Calculated properties

crystal & space group & case & functional & remark & result \\
\hline
hexagonal Hf₆HgBi₂ & P-62m & - & rev-vdW-DF2 & - & density of states within about 0.2 eV of the Fermi level 0.528 states/eV per atom \\
ZnSnGePAs & P1 & - & SOGGA & - & density of states within about 0.2 eV of the Fermi level 0.038 states/eV per atom \\
trigonal Hg₂CdTe₃ & P-3m1 & on the lattice of Hg2ZnTe3 & BEEF-vdW & - & density of states within about 0.2 eV of the Fermi level 0.562 states/eV per atom \\
cubic MnIr₂Si & Fm-3m & - & PBEsol+SOC & - & density of states within about 0.2 eV of the Fermi level 0.614 states/eV per atom; largest spin moment on one atom 3.569 μB; largest orbital moment on one atom, in size 0.057 μB; mean Fermi velocity 2.365 10⁵ m/s \\
tetragonal CrCo₂Ge & P4/mmm & at 6 GPa & r²SCAN & - & density of states within about 0.2 eV of the Fermi level 0.383 states/eV per atom; mean Fermi velocity 3.145 10⁵ m/s; spin polarisation near the Fermi level 93.00 %; largest spin moment on one atom 2.142 μB \\
tetragonal Ti₃Co₂Cu₂ & I4/mmm & at 9 GPa & PBEsol & doubtful & density of states within about 0.2 eV of the Fermi level 0.815 states/eV per atom; largest spin moment on one atom 0.176 μB \\
monoclinic Zn₂Al & C2/c & on the lattice of Ag2Al & LDA & - & density of states within about 0.2 eV of the Fermi level 0.355 states/eV per atom \\
monoclinic Ta₂Se₃ & P2₁/m & +0.75% biaxial strain in the (100) plane & PBEsol & - & density of states within about 0.2 eV of the Fermi level 0.400 states/eV per atom; energy relative to the unstrained cell 1.304 meV/atom; mean in-plane stress, positive in tension 1.368 GPa \\
monoclinic ordered Ga₁.₅Al₀.₅NAs & Pm & - & r²SCAN & - & density of states within about 0.2 eV of the Fermi level 0.022 states/eV per atom \\
MnNi5Cu2 & I4/mmm & at 4 GPa & PBEsol & - & density of states within about 0.2 eV of the Fermi level 1.141 states/eV per atom; spin polarisation near the Fermi level -3.42 %; largest spin moment on one atom 2.889 μB \\
MoSi2-type Cr₂Al & - & +1.5% uniaxial strain along [001], other dimensions held & LDA & - & density of states within about 0.2 eV of the Fermi level 0.840 states/eV per atom; mean Fermi velocity 2.817 10⁵ m/s; energy relative to the unstrained cell 2.623 meV/atom; uniaxial stress, positive in tension 4.638 GPa \\
monoclinic Fe₃CoNi₂ & C2/m & on the lattice of Fe3CoPd2 & PBEsol & - & density of states within about 0.2 eV of the Fermi level 1.038 states/eV per atom; spin polarisation near the Fermi level -67.69 %; shear modulus (Hill average) 47.09 GPa; Young's modulus (Hill average) 122.5 GPa; largest spin moment on one atom 2.788 μB; Poisson's ratio (Hill average) 0.301 \\
rhombohedral CaAl₂ & R-3m & - & HSE06 & - & density of states within about 0.2 eV of the Fermi level 0.277 states/eV per atom; mean Fermi velocity 9.902 10⁵ m/s \\
tetragonal Pb₂Mo₂NO₅ & P4/mmm & - & PBEsol & - & density of states within about 0.2 eV of the Fermi level 0.264 states/eV per atom; shear modulus (Hill average) 71.69 GPa; Young's modulus (Hill average) 193.0 GPa; elastic constant C11 360.2 GPa; elastic constant C12 151.4 GPa; elastic constant C13 128.4 GPa \\
trigonal ScHf₃C₂O₂ & P3m1 & - & mBEEF & - & density of states within about 0.2 eV of the Fermi level 0.284 states/eV per atom \\
cubic BaBiS₃ & Pm-3m & - & LAK & - & density of states within about 0.2 eV of the Fermi level 0.527 states/eV per atom \\